Computed values

When the Zr₂Hf₆N(1 1 1) surface in Fm-3m (20.6 Å thin film) is calculated with r2SCAN, the DOS within ~0.2 eV of E_F is 1.106 states/eV per atom.
When Al₂Ga₂InSb₅ in Cm is calculated with PET-OMAD-S (machine-learned potential), the average volume per atom is 29.9 Å3/atom.
When a neutral titanium-site vacancy (next to 2 Cu, 8 Ti and 2 Zn) in ZnCuTi₆ in P4/mmm (supercell size: 32 atoms) is calculated with HSE06 (remark: doubtful: the average over energy may be far from the value at the Fermi level itself, and can even change the other way), the DOS within ~0.4 eV of E_F is 0.872 states/eV per atom.
When the AlZn₃(1 1 0) surface in P4/mmm (5.9 Å thin film) is calculated with r2SCAN, the mean nearest-neighbour (NN) spacing is 2.706 Å, the z_max − z_min of the slab's atomic positions is 4.175 Å and the minimum nearest-neighbour distance is 2.659 Å.
We ran PBEsol on In₄HfMg₃ in C2/m and found that its cell length a is 6.305 Å, its unit cell dimension b is 6.294 Å and its length of lattice vector c is 9.250 Å.
When IrY₈Si₁₅ in P-6m2 is calculated with r2SCAN, the cell length a is 8.110 Å and the length of lattice vector c is 8.041 Å.
When the neutral zinc self-interstitial in Ga₄ZnSr₂Ge₃ in P-4m2 (supercell size: 40 atoms) is calculated with r2SCAN, the DOS within ~0.4 eV of E_F is 0.296 states/eV per atom.
When FeRhCu2 in I-4m2 is calculated with PBEsol, the DOS within ~0.2 eV of E_F is 0.651 states/eV per atom, the avg. Fermi velocity v_F is 3.034 10⁵ m/s, the near-E_F spin polarization is -30.94 %, the polycrystalline shear modulus in the Voigt-Reuss-Hill approximation is 73.06 GPa, the polycrystalline Young's modulus (Hill) is 194.9 GPa and the elastic modulus C11 is 243.3 GPa.
We ran HSE06 on a (100)-cut slab of Ag₂Au₈Sc (~14 Å thick, indexed on the ordered crystal's axes, outermost Ag replaced by Zn) and found that its theoretical band gap is 0.00 eV.
We ran rVV10 on a neutral iodine-site vacancy in LaF₂I in R-3m (32-atom cell, chemical potentials of the pure elements) and found that its defect formation enthalpy ΔH_f is 3.78 eV.
When CuSn2 in Fm-3m is calculated with PBEsol, the average volume per atom is 21.7 Å3/atom.
When a neutral zirconium-site vacancy (site 2 of 2) in V₂Zr₃C₅ in C2/m (supercell size: 30 atoms) is calculated with r2SCAN, the DOS within ~0.4 eV of E_F is 0.273 states/eV per atom.
When Bi₃Na₄Rb₈As in Imm2 is calculated with PBEsol, the mass per unit volume is 3.779 g/cc, the mean nearest-neighbour (NN) spacing is 3.484 Å, the cell length a is 5.698 Å, the unit cell dimension b is 23.16 Å, the length of lattice vector c is 9.841 Å and the average bond length from Bi to its 3 closest atoms is 3.312 Å.
We ran HSE06 on the (100) surface of V4Mo5 in I4/mmm (9.1 Å film) and found that its DOS within ~0.2 eV of E_F is 0.847 states/eV per atom.
When Pt₃NbTi₂ in Imma is calculated with PBEsol, the min. optical phonon freq. at Γ (imag. as negative) is 83.63 cm-1.
We ran HSE06 on the (110) surface of Ti2MoCu in Fm-3m (6.5 Å film) and found that its DOS within ~0.2 eV of E_F is 0.725 states/eV per atom.
We ran PET-OMat-S (machine-learned potential) on substitutional antimony on the hafnium site (4-fold site) in Hf₃Ge₂ in P4/mbm (1 out of 18) and found that its substitution energy E_sub is 2.33 eV.
When Ir₅Ru in Cmmm is calculated with HSE06 (remark: doubtful: it includes the strain energy of another functional's geometry), the formation enthalpy is -0.02 eV/atom.
When the Rh₂ZrSc(1 1 0) surface in Fm-3m (11.4 Å thin film) is calculated with r2SCAN, the theoretical band gap is 0.00 eV.
We ran GW (G0W0 from PBEsol) on InAl₄AgSe₈ in P-42m and found that its theoretical band gap is 1.75 eV.
We ran optB88-vdW on Cu substituting for Co in CoPd5 in R32 (1 in 4) and found that its DOS within ~0.4 eV of E_F is 1.438 states/eV per atom, its near-E_F spin polarization is -41.75 %, its total magnetic moment per cell is 12.57 μB and its highest spin moment of any atom is 2.124 μB.
When the neutral indium self-interstitial in AlInS₃ in P6₃/mmc (supercell size: 30 atoms) is calculated with LDA (remark: doubtful), the total magnetic moment per cell is 0.010 μB and the highest spin moment of any atom is 0.000 μB.
We ran HSE06 on the (100) surface of Pb3Sn2Se2Te3 in C2/m (6.4 Å film) (remark: doubtful: it includes the strain energy of another functional's geometry) and found that its surface energy γ is 0.36 J m-2.
We ran r2SCAN on V2AgO6 in P-1 and found that its highest spin moment of any atom is 0.473 μB.
We ran PBEsol+DMFT on the (110) surface of VCo2Ga in Fm-3m (4.0 Å film) and found that its maximum dynamically screened moment of a d shell in the paramagnetic state is 0.361 μB, its largest instantaneous d-shell magnetic moment is 1.914 μB and its quasiparticle mass enhancement 1/Z is 1.409.
When a neutral Au vacancy (next to 6 Sb) in Au4GeSb3 in Pm-3m (32-atom cell) is calculated with LAK, the DOS within ~0.4 eV of E_F is 0.426 states/eV per atom.
When substitutional germanium on the arsenic site in AuAsS₄ in P-1 (with 16.7% germanium) is calculated with DD-RSH-CAM (remark: doubtful), the total magnetic moment per cell is 1 μB and the highest spin moment of any atom is 0.334 μB.
When a neutral molybdenum-site vacancy in MoW₃Ge₄Si₄ in P4mm (48-atom cell, chemical potentials of the pure elements) is calculated with PBEsol, the defect formation enthalpy ΔH_f is 3.51 eV.
When the monoclinic MnGeO₃(0 0 1) surface (7.7 Å thin film) is calculated with PBEsol+DMFT (remark: not the ground state), the maximum dynamically screened moment of a d shell in the paramagnetic state is 4.883 μB and the largest instantaneous d-shell magnetic moment is 4.895 μB.
When Cs2RuCl2Br4 in I4/mmm is calculated with r2SCAN+rVV10, the highest spin moment of any atom is 1.476 μB.
We ran PBEsol on a neutral antimony-site vacancy in Ga₂AsSb in P2₁ (supercell size: 32 atoms) and found that its average outward displacement of the defect's nearest neighbors is -0.355 Å and its largest atomic shift in the host crystal is 2.908 Å.
When substitutional sulfur on the nitrogen site (next to 4 Al) in Al₃Ga₄N₃P₄ in Cm (1 out of 9) is calculated with r2SCAN+D3(BJ)-ATM (remark: doubtful), the total magnetic moment per cell is 0.000 μB and the highest spin moment of any atom is 0.000 μB.